Simulation summary

Formula; Case; Theory; Remark; Result
germanium (100)-(2×1) with a single chlorine on each dimer atom; "etch step (*Ge)GeCl3 + *Ge-Cl → *Ge-*Ge + GeCl4(g), where the two that stay were already bonded before the step (GeCl4 leaving, with a neighbour's Cl; once the site has reacted with 2 Cl2), in-plane supercell area: 1.28 nm2"; RPBE//r2SCAN+rVV10; "not checked against measurements; includes the strain of a crowded layer"; reaction energy (to the adsorbed products, before desorption) -1.39 eV
reaction Al(Me-amd)(CH3)* → Al(Me-amd)* + CH3* on Ru(10-15); Me-amd: N,N'-dimethylacetamidinate; r2SCAN+rVV10//rev-vdW-DF2; this method puts whole depositions too far uphill; reaction energy (each species adsorbed separately) -0.50 eV
reaction Sc(N(CH3)2)3* → Sc(CH3NCH2)(N(CH3)2)2* + H* on Al/Sc-terminated Al3Sc(111); -; RPBE//rev-vdW-DF2; this method puts whole depositions too far uphill; reaction energy (each species adsorbed separately) 0.18 eV
amorphous Si3N4 surface with 4.3 NH2 nm⁻² and 4.3 NH nm⁻²; "reaction RuCpEt(CO)2 → Ru(C5H5)Et(CO)* + CO (RuCpEt(CO)2 = dicarbonyl(cyclopentadienyl)(ethyl)ruthenium) at a full inhibitor layer of acetic acid (bound by AcOH + NH2* → C2H3O2* + NH3; 4.3 per nm²), 1.16 nm² periodic slab model"; HSE06-D3(BJ)//r2SCAN+rVV10; "not checked against measurements; its edge-sharing tetrahedra may be unusually reactive; one patch of a glass that a learned potential made; the slab has a lower form"; "reaction energy (from the separated reactants to the adsorbed products) 2.22 eV; reaction energy (from the separated reactants to the separated products) 2.26 eV"
amorphous InGaZnO4 surface with an OH density of 6.9 nm⁻²; "reaction O-H* + O-SiH2(NHtBu)* → (O)2SiH2* + tBuNH2 (later ligand exchange; following O-H* + SiH2(NHtBu)2 → O-SiH2(NHtBu)* + tBuNH2; the grafted Si is bonded to one O of the surface), 1.16 nm² simulation cell"; rev-vdW-DF2//r2SCAN+rVV10; "not checked against measurements; may be largely strain; one patch of a glass that a learned potential made; other bonds change too"; "reaction energy (to the separated products) 1.17 eV; desorption energy of the gaseous product 0.61 eV"
MoCl4 + Si → MoCl3 + SiCl reaction with all species adsorbed on Mo(111); -; optB88-vdW//rev-vdW-DF2; this method puts whole depositions too far uphill; reaction energy (each species adsorbed separately) -0.70 eV
amorphous HfO2 surface with an OH density of 6.7 nm⁻²; reaction RuCp2 → Ru(C5H5)* + C5H5* (RuCp2 = bis(cyclopentadienyl)ruthenium), 1.19 nm² periodic slab model; r2SCAN+rVV10; "not checked against measurements; one patch of a glass that a learned potential made"; reaction energy (from the separated reactants to the adsorbed products) 0.93 eV
surface decomposition of AlHI* to AlI* + H* on the Al termination of θ-CuAl2(001); -; optB88-vdW//rev-vdW-DF2; this method puts whole depositions too far uphill; reaction energy (each species adsorbed separately) 0.17 eV
CuCl surface with (110) orientation; ligand transfer Cl* + H(Me2amd) → Me2amd* + HCl (Me2amd = N,N'-dimethylacetamidinate), which hands Me2amd to a top Cu atom (originally bonded to 3 Cl), in-plane supercell area: 1.60 nm2; RPBE//r2SCAN+rVV10; "not checked against measurements; the product has a lower form; the whole slab distorted, so it may not be the real surface"; "reaction energy (from the separated reactants to the separated products) 0.80 eV; desorption energy of the gaseous product -0.16 eV"
surface reaction CH2CCCHCHCH_ads → CH2CCCHCHC_ads + H_ads on IrAl(110), Al/Ir termination; -; rev-vdW-DF2; not checked against measurements; reaction energy (each species adsorbed separately) 0.03 eV
NH3(ads) → NH2(ads) + H(ads) on acetylacetonate-covered Rh(111) (1.9 ligands/nm²); 1.57 nm² cell, acac: acetylacetonate; r2SCAN+rVV10//rev-vdW-DF2; "not checked against measurements; the slab's lower magnetic state isn't used"; reaction energy (each species adsorbed separately) 0.27 eV
amorphous SiO2 surface with an OH density of 4.1 nm⁻²; "reaction O-H* + (O)2AlEt* → (O)3Al* + C2H6 (later ligand exchange; following O-H* + AlEt3 → O-AlEt2* + C2H6 and then O-H* + O-AlEt2* → (O)2AlEt* + C2H6; the grafted Al is bonded to two O of the surface), 1.45 nm² simulation cell"; r2SCAN+rVV10; "not checked against measurements; may be largely strain; one patch of a glass that a learned potential made"; reaction energy (to the separated products) 0.84 eV